compound & symmetry & system & experiment & method & remark & result \\
\hline
YAlO3 & R-3c & Cd substituting for Al, 1 in 8 & - & HSE06 & - & calculated largest energy gap near the Fermi level 5.660 eV; calculated HOMO-LUMO gap 0.000 eV; cell spin magnetic moment 1 μB; highest spin magnetic moment among all atomic sites 0.106 μB \\
RbGaF$_4$ (rubidium gallium fluoride) & - & (100)-oriented slab, about 7 Å thick (on the ordered crystal's own axes), with Br for the outermost F & - & GGA-PBE & - & CBM depth below vacuum 2.72 eV \\
A15 Zr$_3$Sn & - & neutral zirconium vacancy (VZr), 32-atom cell & - & r2SCAN+rVV10 & - & average DOS within approximately ±0.4 eV of the Fermi level 1.120 states/eV per atom \\
Sc3In2N5 & C2/m & Ti substituting for Sc (site 1 of 2), 1 in 9 & - & GGA-PBEsol & doubtful & cell spin magnetic moment 0.331 μB; highest spin magnetic moment among all atomic sites 0.131 μB \\
theta-Al$_2$Cu & - & (101) facet, 5.7 Å film & - & PET-OMAD-S (machine-learned potential) & - & surface energy σ 1.24 J m⁻² \\
orthorhombic thallium metavanadate & Pbcm & (010) facet, 21.9 Å film & - & r²SCAN & - & ionization potential (IP) 7.23 eV \\
CoNi3Si8 & Pmmm & neutral Ni vacancy (site 1 of 2), 24-atom cell & - & GGA-PBEsol & - & average DOS within approximately ±0.4 eV of the Fermi level 0.262 states/eV per atom \\
monoclinic Y$_4$Sc$_2$InGaN$_8$ & Cm & - & - & PET-OMat-S (machine-learned potential) & - & formation energy -1.28 eV/atom \\
hexagonal graphite (carbon) & - & - & a = 2.46, c = 6.73 Å (graphite), density 3.51 g/cm³ (lonsdaleite) & rVV10 & doubtful: the k-mesh, or the interpolation on it, may be too coarse & c-axis lattice parameter 6.734 Å; crystallographic density D$_x$ 2.242 g/cm3; mean spacing of neighbouring layers 3.367 Å \\
triclinic SnGeBi$_4$Te$_8$ & P$\bar{1}$ & two-dimensional crystal, 2 layers & - & rVV10 & - & CBM depth below vacuum 4.56 eV \\
CaHgAs & P-62m & - & - & PET-MAD-S 1.6 (machine-learned potential) & - & mean atomic volume 24.0 Å^3/atom \\
rhombohedral InAlO$_3$ (indium aluminum oxide) & R3c & (11$\bar{2}$0) facet, 5.1 Å film & - & LDA & - & surface energy σ 1.47 J m⁻² \\
cubic ytterbium telluride & Fm$\bar{3}$m & (001) facet, 6.2 Å film & - & r2SCAN+D4 & doubtful: it includes the strain energy of another functional's geometry & surface energy σ 0.47 J m⁻² \\
MoNbS2Se2 & P-6m2 & neutral Mo vacancy, 24-atom cell & - & PBE+D3(BJ) & - & average outward movement of the atoms coordinating the defect site 0.054 Å; max. displacement of host atoms 0.069 Å \\
rhombohedral Al$_5$P$_3$As$_2$ & R3m & germanium replacing arsenic (GeAs) (site 1 of 2), 1 in 8 & - & PET-OMat-S+D3(BJ) (machine-learned potential) & - & ΔE$_{sub}$ 1.76 eV \\
C15 HfZn$_2$ & Fd$\bar{3}$m & neutral hafnium vacancy (VHf), 24-atom cell, Hf-rich & - & GGA-PBEsol & - & formation energy 1.73 eV \\